Computed values

r²SCAN gives CuPdSe4 (space group C2/m) a ħω_p of 4.67 eV, a Fermi-surface rms average of vF of 6.66 ×10⁵ m/s, a λ × ρ0 of 15.7 ×10⁻¹⁶ Ω m², a lowest plasma frequency ωp of 3.23 eV, a largest principal plasma frequency of 5.34 eV and a ρ × λ (best axis) of 12.5 ×10⁻¹⁶ Ω m². r²SCAN gives CrCo₄Al₅ (space group P4/mmm) a ħω_p of 2.92 eV, a Fermi-surface rms average of vF of 4.07 ×10⁵ m/s, a λ × ρ0 of 24.7 ×10⁻¹⁶ Ω m², a lowest plasma frequency ωp of 2.11 eV, a largest principal plasma frequency of 3.25 eV and a ρ × λ (best axis) of 20.0 ×10⁻¹⁶ Ω m². r²SCAN gives Sc3ZnO (space group C2/m) a ħω_p of 2.23 eV, a Fermi-surface rms average of vF of 2.73 ×10⁵ m/s, a λ × ρ0 of 28.6 ×10⁻¹⁶ Ω m², a lowest plasma frequency ωp of 1.41 eV, a largest principal plasma frequency of 2.79 eV and a ρ × λ (best axis) of 18.9 ×10⁻¹⁶ Ω m². r²SCAN+U predicts that Ca₃LaTi₄O₁₂ (space group Pm) has a ħω_p of 1.85 eV, a Fermi-surface rms average of vF of 3.16 ×10⁵ m/s, a λ × ρ0 of 45.9 ×10⁻¹⁶ Ω m², a lowest plasma frequency ωp of 1.67 eV, a largest principal plasma frequency of 1.94 eV and a ρ × λ (best axis) of 42.8 ×10⁻¹⁶ Ω m².